bixbyite In2O3 (Ia-3), Ge on In's site next to Mg on In's site, charge +1, spin 1/2, on the In site with 6 O at a mean 2.18 Å and the In site with 6 O at a mean 2.19 Å, about C1 symmetry, nucleus: In with 6 O at 2.11 to 2.29 Å, 2.29 Å from the atom with the most spin | HSE (remark: a lower, rearranged state exists) | NQCC of ¹¹⁵In: 181 MHz | EFG asymmetry parameter η: 0.54 | Voronoi spin population of the atom: -0.006 electrons | s-orbital spin population in the atom's PAW sphere: -0.003 electrons | l = 1 component of the spin population in the atom's PAW sphere: -0.005 electrons | d-orbital spin population in the atom's PAW sphere: -0.001 electrons
AlN, vacancy–Si defect pair (V_N–Si_Al), charge -1, Cs symmetry, local vibrational mode: the 2nd highest of 2, in a phonon gap | r²SCAN | fraction of the mode's kinetic energy on an N atom 1.86 Å from the defect's Si (larger fraction of 2 such atoms): 0.26 | kinetic energy distribution (KED) fraction for the more weakly contributing of 2 N atoms located 1.86 Å from the defect Si: 0.16 | proportion of the vibrational mode's kinetic energy localised on the silicon of the defect: 0.10 | fraction of the mode's kinetic energy on a nearby N atom (larger contribution of 2 such atoms): 0.08 | normalised kinetic energy distribution (KED) weight of the N atom contributing less to the mode out of 2 nearby: 0.07
antiferrodistortive SrTiO₃, F–Al defect pair (F_O–Al_Ti), +1 charge state, total spin 1/2, on the oxygen site whose 4 Sr and 2 Ti neighbors are on average 2.49 Å away, approximate point group C1 | r2SCAN on HSE06 geometries (remark: some of the distortion may be the host's own) | total spin population on the Al atoms: -0.01 electrons | total spin population on the F atoms: 0.00 electrons | total spin population on the O atoms: 1.06 electrons | total spin population on the Sr atoms: -0.01 electrons | total spin population on the Ti atoms: -0.04 electrons
hydroxylated α-phase Al₂O₃(0001) at 15.3 bridging OH per nm², reaction O-H* + O-La(OH)2* → (O)2La(OH)* + H2O (condensation; following O-H* + LaCp3 → O-La(C5H5)2* + CpH and then O-La(C5H5)2* + H2O → O-La(C5H5)(OH)* + CpH and then O-La(C5H5)(OH)* + H2O → O-La(OH)2* + CpH; the grafted La is bonded to one O and two OH of the surface), slab area 1.37 nm² per cell | RPBE//r2SCAN+rVV10 (remark: not checked against measurements) | energy barrier: 0.65 eV | backward activation energy from the adsorbed product complex: 0.10 eV | overall Ea (max. rise from any state to a later state, incl. desorption): 1.14 eV
bare Ta(110) surface, reaction SiCl4 → SiCl3* + Cl* (dissociative adsorption), periodic surface cell, 1.23 nm² | r2SCAN+rVV10 (remark: other bonds change too) | zero-point vibrational contribution to the energy of reaction, with the separated reactants as the zero of energy and the product as the final state: 0.00 eV
bare Mo(110) surface, S atom (bonded to 4 Mo of the surface) of reacted SF4 (split into S (on Mo) and 4 × F (on Mo)), adsorbate coverage of 0.89 per nm² | RPBE ΔSCF on r2SCAN+rVV10 geometries (remark: not checked against measurements; other products may be lower) | shift in S 2p3/2 core ionisation energy (binding energy plus adsorbate-free surface work function) relative to sulfur attached to 4 F in SF₄ gas: -10.87 eV
hydroxylated (101) face of α-cristobalite SiO₂ with 4.9 OH nm⁻² present as single silanols, band of the O-H stretch of weakly hydrogen-bonded OH bonded to Si and Sn (one mode per cell) at the reacting site after the step Sn-O-H* + HfCl4 → Sn-O-HfCl3* + HCl (earlier: SnCl4 binds at O-H and loses Cl as HCl, then H2O replaces the grafted group's Cl with OH, releasing HCl (three times)), supercell cross-section 1.6 nm² | r2SCAN+rVV10 (remark: not checked against measurements; the product may have lower forms) | IR band intensity per simulation cell (electric field along the surface normal): 2.5 km/mol
amorphous In-Zn-O with In:Zn = 1:3, Zn atom (bonded to 4 O; 2.68 Å from the defect) at an O vacancy holding two H (charge 0; as two H on metals; the missing O was bonded to 4 Zn; nearest metals Zn at 1.7 Å, Zn at 2.0 Å, Zn at 2.5 Å, Zn at 3.1 Å and Zn at 3.4 Å) | LAK on r2SCAN geometries (remark: such values missed their lab check; a learned potential made the glass; includes a lasting rearrangement of the glass) | ⁶⁷Zn quadrupolar coupling constant C_Q: -20.2 MHz
amorphous In-Ga-O with In:Ga = 2:1, O atom (bonded to 2 In and 1 Ga; 3.10 Å from the defect) at an O vacancy (charge 0; the missing O was bonded to 1 In and 2 Ga; nearest metals In at 1.5 Å, Ga at 1.9 Å, In at 3.2 Å, Ga at 3.2 Å and Ga at 3.4 Å) | LAK on r2SCAN geometries (remark: such values missed their lab check; a learned potential made the glass; includes a lasting rearrangement of the glass) | NQCC C_Q for ¹⁷O: 3.89 MHz
CCCH₂CH₂C(O)O* → CCCH₂CH₂CO* + O* on Ir(100) | RPBE//rev-vdW-DF2 (remark: not checked against measurements) | ΔEr (each adsorbed species calculated separately): 0.02 eV
decomposition of chemisorbed or physisorbed CH₃F to surface-bound CH₃ and F on Al/Ru-terminated RuAl(110) | RPBE//rev-vdW-DF2 (remark: the saddle is mainly another motion than the bond's breaking; further bonds break past the saddle) | TS energy vs. gas-phase reactant: 0.77 eV
Ga₂O₃ in the amorphous state, O atom (bonded to 3 Ga at 1.82 to 1.93 Å) (the higher in coupling of 2 such), undefected host, quenched structure no. 8 | LAK on r2SCAN geometries (remark: such values missed their lab check; a learned potential made the glass) | NQCC C_Q for ¹⁷O: 5.49 MHz
amorphous Ga-Zn-O with Ga:Zn = 5:1, Ga atom (bonded to 4 O; 3.95 Å from the defect) at an O vacancy (charge 0; the missing O was bonded to 1 Ga and 2 Zn; nearest metals Ga at 1.5 Å, Zn at 1.6 Å, Zn at 2.5 Å, Ga at 3.2 Å and Ga at 3.5 Å) | LAK on r2SCAN geometries (remark: such values missed their lab check; a learned potential made the glass; the sign means little, as η is near 1) | ⁷¹Ga quadrupolar coupling constant C_Q: 12.8 MHz
ferroelectric orthorhombic HfO₂, H–Ti defect pair (Hᵢ–Ti_Hf), charge 0, C1 symmetry, local vibrational mode: the highest of 3, mainly a stretch of O-H | HSE06 at r2SCAN's lattice | harmonic frequency ω: 3694 cm-1
interfacial As dangling bond backed by two Ga and one Al, with F added, in Al₂O₃ on As-terminated GaAs(001), bottom As-terminated (001) GaAs/Al₂O₃ interface #2, site 1.0 Å into GaAs | HISS (remark: one site in one model; the site was built around H, so may be tight; a lower structure may be missing; the passivant doesn't stay bonded at the defect; includes a wider rearrangement of the stack; the defect moves or rebonds away from this site; not checked against measurements) | defect passivation energy with a reservoir of F₂ molecules and a mid-gap Fermi level in GaAs (negative for an exothermic reaction): -3.62 eV | passivation reaction energy (negative if exothermic) from HF, releasing 1/2 H₂, Fermi level at mid-gap of GaAs: -0.58 eV
SiHCl₃ adsorbed on N-precovered (11.8 nm⁻²) Si-terminated Mo₃Si(110), cell cross-section 1.35 nm^2 | rev-vdW-DF2 (remark: the surface itself rearranges; the layer rearranges into a lower form than its reference; may include a further rebuilding of the surface) | net Bader charge of the adsorbate: -0.01 e | adsorption-induced work function change: -0.35 eV | largest harmonic frequency of the adsorbed species: 2238 cm-1
bixbyite Y₂O₃, Hf–Al defect pair (Hf_Y–Al_Y), charge 0, spin 1/2, on the Y site with 6 O at a mean 2.28 Å and the Y site with 6 O at a mean 2.28 Å, about C1 symmetry, nucleus: Y with 6 O at 2.24 to 2.52 Å, with the most spin | PBEsol on HSE06 geometries (remark: hardly checked against measurements for such a metal; the orbital term is left out, and may be large; the isotropic part lacks core polarization) | ⁸⁹Y Fermi contact coupling a_iso: -66.4 MHz | axial component b of the ⁸⁹Y hyperfine tensor (where A∥ = a + 2b): -1.92 MHz
HfZrO₄ (Pc), H–vacancy defect pair (Hᵢ–V_O), O site, 2 Hf + 2 Zr neighbours at a mean 2.19 Å, net moment 1 μB at charge 0 and 0 μB at charge -1, metastable form at charge 0 | HSE (remark: one charge is never the lowest (negative U); such values missed their lab check) | Franck–Condon energy EFC in final charge state 0, from the ground-state geometry of initial charge state -1: 1.09 eV | Franck–Condon energy EFC in final charge state -1, from the ground-state geometry of initial charge state 0: 0.92 eV
InAs, Pb incorporated on the In sublattice, charge state +1, free-carrier scattering neglected | r2SCAN + T-matrix and Boltzmann transport (remark: this method missed its lab check on dopants that give free carriers; the defect's scattering is probably a little low; the host's gap nearly or wholly closes in this functional) | κL at 300 K with 1 × 10¹⁷ defects/cm³: 24.2 W/(m·K) | κph (T = 300 K, n_def = 1 × 10¹⁸ cm⁻³): 24.0 W/(m·K) | κ_lat(300 K) at a defect concentration of 1×10¹⁹ cm⁻³: 22.6 W/(m·K) | κ_latt(300 K) at a defect concentration of 1×10²⁰ cm⁻³: 16.8 W/(m·K) | lattice thermal conductivity at 300 K for a defect concentration of 1 × 10²¹ cm⁻³: 8.43 W/(m·K)
In-Ga-Zn oxide (amorphous, 5:1:6 metal atomic ratio), Zn atom (bonded to 4 O; 2.44 Å from the defect) at interstitial H (charge +1; as a hydroxyl; nearest metals Zn at 2.4 Å, Ga at 2.6 Å, Zn at 2.6 Å, Zn at 2.7 Å and In at 2.8 Å) | r²SCAN (remark: not checked against measurements; a learned potential made the glass; without the cell's charged background, about 0.2 eV higher per unit of positive charge; with the core hole its sign may differ) | Zn 1s binding energy shift without final-state effects, relative to the Zn average in the defect-free film: 0.01 eV | Zn 1s binding energy shift in the initial-state approximation, relative to the same atom without the defect: 0.32 eV
Si(100)-(2×1), with one H on each dimer atom, N atom (in C4H12N2Sb; bonded to 2 C and Sb; one of 2 alike) of the adsorbed product of the step Si-H* + Sb(NMe2)3 → Si-Sb(NMe2)2* + HNMe2, coverage 0.85 per nm² | HSE06 ΔSCF on r2SCAN+rVV10 geometries (remark: its lab check passed, but had no case like this; the product may have lower forms; less sure, as electrons probably drifted into a level that the hole pulls down) | EB(N 1s) (adsorbate-free surface E_vac = 0, calibrated to one experimental line): 402.43 eV
InGaZnO₄ (amorphous, surface OH: 6.9 nm⁻²), loss peak (mostly the O-H stretch of hydrogen-bonded OH bonded to Ga and In; the lower in wavenumber of 2 such) in the infrared difference spectrum (after less before, reacting groups only, field normal to the surface, 20 cm-1 line width) of the step O-H* + O-SiH2(NEt2)* → (O)2SiH2* + HNEt2 (earlier: SiH2(NEt2)2 binds at O-H and loses NEt2 as HNEt2), supercell cross-section 1.2 nm² | r2SCAN+rVV10 (remark: not checked against measurements; one small patch, and a learned potential made the glass; the product may have lower forms) | lost infrared intensity, normalised to one cell and quoted for a single line of matching height: 230 km/mol
IrAl₃ (P6₃/mmc), Na₃As-type crystal, [1̄21̄0] shear loading on (0001), cell otherwise free to relax | RPBE (remark: past the first instability in r2SCAN) | true (Cauchy) shear stress when sheared by 21%: 7.51 GPa | true (Cauchy) shear stress when sheared by 24.5%: 8.01 GPa | true (Cauchy) shear stress when sheared by 28%: 8.40 GPa | true (Cauchy) shear stress when sheared by 31.5%: 8.34 GPa | true (Cauchy) shear stress when sheared by 35%: 7.68 GPa
SrF₂(111) surface, ligand transfer F* + AlCl(CH3)2 → CH3* + AlFCl(CH3), which hands CH3 to a top Sr atom (originally bonded to 7 F), 1.29 nm^2 surface supercell | ωB97M-V//r2SCAN+rVV10 (remark: not checked against measurements) | ΔE_ads before reaction (negative if bound): -1.95 eV | energy of reaction between the separated reactants and the separated products: 1.18 eV | reaction energy with products still adsorbed, relative to the separated reactants: -0.93 eV | product desorption energy: 2.11 eV
GaN, N–Ge defect pair (Nᵢ–Ge_Ga), charge +1, spin 1/2, about C1 symmetry, nucleus: N with 4 Ga at 1.93 to 1.96 Å, 2.82 Å from the atom with the most spin | r2SCAN on HSE06 geometries (remark: in a test radical the isotropic part was over 25% off the all-electron value) | ¹⁴N Fermi contact hyperfine constant: 9.48 MHz | nitrogen-14 anisotropic hyperfine parameter (A∥ − a)/2: 2.24 MHz
substitutional C on the Si site near the interface of SiO₂ on the polar faces of 4H-SiC, model 3, Si face ((0001)) of 4H-SiC in contact with SiO₂, interface 1, 0.8 Å in on the 4H-SiC side, 3 C + 1 O neighbours bonded | HSE (remark: one site in one model) | net spin moment, q = -1: 1 μ_B | shortest bond length of the C atom, to C, charge state -1: 1.574 angstrom | intrinsic atomic orbital (IAO) partial charge of C in charge state -1: -0.77 e | highest Hirshfeld atomic spin density, on C, q = -1: 0.49 μ_B
nitrogen vacancy with added hydrogen near the interface between Si₃N₄ and (001) silicon, in the amorphous Si₃N₄, 3.7 Å away from interface 1 | HSE (remark: one site in one model; not checked against measurements) | energy gain on capture of a free H atom (positive if bound) without change of the charge state 0: 3.11 eV | energy gain on capture of a free H atom (positive if bound) without change of the charge state -1: 1.38 eV | H detachment energy to a free atom (electron chemical potential at the Si valence band top, positive if bound): 2.51 eV | Eb vs. free H atom (EF at Si midgap, positive if bound): 3.07 eV | energy required to remove H as a free atom with EF at the bottom of the Si conduction band: 2.73 eV
Ni₂Al₃ (P3̄m1), helium trapped by the nickel vacancy, He coordination: 8 Al + 5 Ni | PBEsol on rescaled r2SCAN geometries (remark: not checked against measurements; a site further from the vacancy may bind it more) | Eb of interstitial He to the vacancy (no ZPE, Eb > 0 for attraction): -0.01 eV | Eb(He–vacancy) for interstitial He (positive = bound, incl. r²SCAN ZPE): -0.01 eV
reaction Al(dmap)Cl2* → AlCl2* + dmap* on Al/Cu-terminated θ-CuAl2(101), dmap: 1-dimethylamino-2-propoxide | optB88-vdW//rev-vdW-DF2 (remark: the same calculation in rev-vdW-DF2 missed its lab check) | energy barrier for the surface reaction from the adsorbed initial state: 1.42 eV | TS energy vs. gas-phase reactant: -0.36 eV
gas-phase ion-pair formation e⁻ + Co(EtCp)(OH) → Co(OH)⁺ + EtCp⁻ + e⁻ | PBE0-D3(BJ)//ωB97X-D3(BJ) (remark: not checked against measurements) | thermochemical onset at 0 K: 9.77 eV
(101)-oriented TiSi surface (Pnma), FeB type, b < c < a, 15.8 Å slab relaxed in a 1×1 surface cell, cleaved between planes 0.38 Å apart, Ti-terminated on both sides, Ti atom 1.02 Å beneath the outermost atom | r²SCAN (remark: r2SCAN probably overstates the clean faces' magnetism) | outward displacement from the ideal bulk position: -0.86 angstrom | in-plane shift Δr∥ from the bulk lattice site: 1.73 angstrom | Bader charge: 1.08 e | nearest Ti–Si separation: 2.593 angstrom
polar orthorhombic (Pca21) ZrO2 with Ba on 6.25% of the cation sites and W on 6.25% of the cation sites, stress-free, one quasi-random Zr28Ba2W2O64 cell, uniform polarization reversal through the tetragonal structure | r2SCAN+rVV10 (remark: the tetragonal structure is distorted) | cell volume per cation at the saddle point: 35.22 Å³ | theoretical band-gap energy (at the transition state): 3.12 eV